At the HSE level, majindeite (Mg2Mo3O8) (remark: doubtful: it includes the strain energy of another functional's geometry) shows an E_f of -2.25 eV/atom. At the HSE level, Ca2Au4AgGa3 (P-4m2) shows a mean density of states in a window of roughly ±0.4 eV centred on E_F of 0.336 states/eV per atom. According to HSE, neutral Ru_Rh (next to 2 Pt, 4 Rh and 6 Ru) in Ru5Rh4Pt (Pm) (40-atom host supercell) has a mean density of states in a window of roughly ±0.4 eV centred on E_F of 0.882 states/eV per atom. According to r²SCAN, the (101) surface of V2Sn (I4/mmm) (9.1 Å film) (remark: doubtful) has a WF of 3.30 eV. According to GGA-PBEsol, the (101) surface of Li4SSe (P4/mmm) (16.7 Å film) has a mean NN distance of 2.487 Å, a height difference between the highest and lowest nuclei in the film of 14.88 Å and a shortest interatomic distance of 2.416 Å. According to r²SCAN, N_C in MgLa2MnC (P4/mmm) (1 of 6 replaced) has a substitution energy E_sub of -2.16 eV. According to GGA-PBEsol, the (110) face of HfIrSn (F-43m) (4.5-Å-thick slab) has a mean density of states in a window of roughly ±0.2 eV centred on E_F of 1.334 states/eV per atom. At the GGA-PBEsol level, orthorhombic BiVO4 shows a calculated minimum direct energy gap of 2.460 eV. According to HSE, Hf2Zr16Zn3N3 (P-1) (dopants far apart) (remark: doubtful: it includes the strain energy of another functional's geometry) has a pair interaction energy (negative = attractive) of 0.009 eV. At the WC level, InGa2 (Fd-3m) (remark: doubtful) shows a mean density of states in a window of roughly ±0.4 eV centred on E_F of 0.466 states/eV per atom. According to r²SCAN, neutral v_S (site 4 of 4) in PbSnS2 (C2/m) (48-atom host supercell) has an average outward breathing displacement of the defect's nearest neighbours of -0.200 Å and a largest displacement magnitude among host-lattice atoms of 0.570 Å. According to r²SCAN+rVV10, Fe3Co2Pd (P4/mmm) has an E_f of -0.15 eV/atom. According to HSE, Fr2TlTaO4 (Imm2) has an a of 6.417 Å, a unit-cell parameter b of 9.297 Å and a unit-cell edge length c of 7.129 Å. According to r²SCAN+D3(BJ), F substituting for S in K2MoO3S (P-1) (1 in 4) (remark: doubtful: it includes the strain energy of another functional's geometry) has a substitution energy E_sub of -1.35 eV. At the HSE level, Nb_W in W2B (I4/mcm) (1 of 16 replaced) shows a substitution energy E_sub of -0.60 eV. According to vdW-DF2, Sn_Al (next to 12 Ag) in Ag7Al3 (P-1) (1 of 9 replaced) (remark: doubtful: it includes the strain energy of another functional's geometry) has a substitution energy E_sub of 0.64 eV.